Calculated properties

| Formula | Symmetry | Case | Functional | Result |
|---|---|---|---|---|
| Sc<sub>2</sub>SiSe (11-20) | R-3m | 3.8-Å-thick slab | DFT-r2SCAN | mean distance to the closest neighbouring atom 2.574 angstrom; film thickness (nucleus to nucleus) 2.331 angstrom; minimum distance between any two atoms 2.559 angstrom |
| ordered LaP<sub>0.8</sub>Sb<sub>0.2</sub> (100) | C2/m | 18.6-Å-thick slab | DFT-r2SCAN | mean distance to the closest neighbouring atom 2.936 angstrom; film thickness (nucleus to nucleus) 17.14 angstrom; minimum distance between any two atoms 2.738 angstrom |
| beta-PbO<sub>2</sub> (001) | P4<sub>2</sub>/mnm | 6.8-Å-thick slab | DFT-r2SCAN | mean distance to the closest neighbouring atom 2.090 angstrom; film thickness (nucleus to nucleus) 5.421 angstrom; minimum distance between any two atoms 2.052 angstrom |
| PtNi3 | C2/m | (010) surface, 3.9 Å film | DFT-PBEsol | mean distance to the closest neighbouring atom 2.391 angstrom; film thickness (nucleus to nucleus) 2.619 angstrom; minimum distance between any two atoms 2.310 angstrom |
| BaRh<sub>2</sub>Zn (11-20) | R3m | 4.4-Å-thick slab | DFT-r2SCAN | mean distance to the closest neighbouring atom 2.592 angstrom; film thickness (nucleus to nucleus) 2.543 angstrom; minimum distance between any two atoms 2.379 angstrom |
| Mg<sub>2</sub>Ga<sub>2</sub>Al<sub>3</sub> (100) | C2/m | 9.4-Å-thick slab | DFT-r2SCAN | mean distance to the closest neighbouring atom 2.671 angstrom; film thickness (nucleus to nucleus) 7.874 angstrom; minimum distance between any two atoms 2.581 angstrom |
| YS2 | C2/m | (010) surface, 6.4 Å film | DFT-HSE06 | mean distance to the closest neighbouring atom 2.473 angstrom; film thickness (nucleus to nucleus) 4.489 angstrom; minimum distance between any two atoms 2.051 angstrom |
| Cu<sub>2</sub>SiSe<sub>4</sub> (101) | I-42m | 9.5-Å-thick slab | DFT-r2SCAN | mean distance to the closest neighbouring atom 2.293 angstrom; film thickness (nucleus to nucleus) 8.543 angstrom; minimum distance between any two atoms 2.254 angstrom |
| Pt<sub>5</sub>Cu (010) | Cmmm | 17.4-Å-thick slab | DFT-r2SCAN | mean distance to the closest neighbouring atom 2.703 angstrom; film thickness (nucleus to nucleus) 15.44 angstrom; minimum distance between any two atoms 2.684 angstrom |
| Ba<sub>2</sub>CaMoO<sub>6</sub> (010) | C2/m | 11.7-Å-thick slab | DFT-PBEsol | mean distance to the closest neighbouring atom 2.099 angstrom; film thickness (nucleus to nucleus) 11.16 angstrom; minimum distance between any two atoms 1.782 angstrom |
| Zr5NO2 | C2/c | (100) surface, 10.1 Å film | DFT-r2SCAN | mean distance to the closest neighbouring atom 2.202 angstrom; film thickness (nucleus to nucleus) 8.829 angstrom; minimum distance between any two atoms 2.135 angstrom |
| MgScNi (001) | Cmcm | 5.7-Å-thick slab | DFT-r2SCAN | mean distance to the closest neighbouring atom 2.559 angstrom; film thickness (nucleus to nucleus) 3.793 angstrom; minimum distance between any two atoms 2.477 angstrom |
| SrMg4Ga2 | Cmmm | (100) surface, 11.3 Å film | DFT-r2SCAN | mean distance to the closest neighbouring atom 2.801 angstrom; film thickness (nucleus to nucleus) 9.324 angstrom; minimum distance between any two atoms 2.487 angstrom |
| Ru<sub>3</sub>Ir<sub>2</sub>NiAl<sub>2</sub> (110) | P4/mmm | 7.7-Å-thick slab | DFT-r2SCAN | mean distance to the closest neighbouring atom 2.509 angstrom; film thickness (nucleus to nucleus) 6.157 angstrom; minimum distance between any two atoms 2.396 angstrom |
| Sc<sub>5</sub>SiTe<sub>4</sub> (100) | I4/m | 9.1-Å-thick slab | DFT-r2SCAN | mean distance to the closest neighbouring atom 2.733 angstrom; film thickness (nucleus to nucleus) 8.699 angstrom; minimum distance between any two atoms 2.579 angstrom |
| Mg<sub>3</sub>TiNi<sub>4</sub> (110) | P4/mmm | 10.5-Å-thick slab | DFT-r2SCAN | mean distance to the closest neighbouring atom 2.516 angstrom; film thickness (nucleus to nucleus) 8.732 angstrom; minimum distance between any two atoms 2.344 angstrom |
| SrNiCu<sub>2</sub> (10-10) | R-3m | 5.9-Å-thick slab | DFT-r2SCAN | mean distance to the closest neighbouring atom 2.489 angstrom; film thickness (nucleus to nucleus) 4.623 angstrom; minimum distance between any two atoms 2.276 angstrom |
| YCuS<sub>2</sub> (11-20) | P3m1 | 5.8-Å-thick slab | DFT-r2SCAN | mean distance to the closest neighbouring atom 2.351 angstrom; film thickness (nucleus to nucleus) 4.191 angstrom; minimum distance between any two atoms 2.212 angstrom |
| Ca2AgCu2 | C2/c | (010) surface, 8.4 Å film | DFT-r2SCAN | mean distance to the closest neighbouring atom 2.652 angstrom; film thickness (nucleus to nucleus) 6.804 angstrom; minimum distance between any two atoms 2.385 angstrom |
| VMnCoSi | F-43m | (110) surface, 7.9 Å film | DFT-PBEsol | mean distance to the closest neighbouring atom 2.338 angstrom; film thickness (nucleus to nucleus) 6.045 angstrom; minimum distance between any two atoms 2.254 angstrom |
| La<sub>2</sub>Rh<sub>2</sub>Au (100) | P4/mbm | 7.4-Å-thick slab | DFT-r2SCAN | mean distance to the closest neighbouring atom 2.716 angstrom; film thickness (nucleus to nucleus) 6.310 angstrom; minimum distance between any two atoms 2.658 angstrom |
| Ra<sub>2</sub>TeF<sub>2</sub> (100) | I4/mmm | 4.4-Å-thick slab | DFT-r2SCAN | mean distance to the closest neighbouring atom 2.790 angstrom; film thickness (nucleus to nucleus) 3.966 angstrom; minimum distance between any two atoms 2.627 angstrom |
| VIrGa | - | film, in (10-10) orientation,, thickness: approx. 12 Å, indexing: ordered cell, substitution: Al for outermost Ga | DFT-PBEsol | mean distance to the closest neighbouring atom 2.524 angstrom; thickness between the outermost atoms 10.49 angstrom; minimum distance d<sub>min</sub> from a substitution site to any atom in the rest of the slab 2.553 angstrom |
| HgTl<sub>2</sub>SnI<sub>4</sub> (010) | C2/m | 7.0-Å-thick slab | DFT-HSE06 | mean distance to the closest neighbouring atom 3.254 angstrom; film thickness (nucleus to nucleus) 4.707 angstrom; minimum distance between any two atoms 3.009 angstrom |